Computed values

Task: estimate the DFT (r2SCAN) result for the Al4 Ga2 O9 (0001) surface [P-3c1].
Answer: EA (semi-local DFT) 1.15 eV and IE (semilocal DFT) 6.72 eV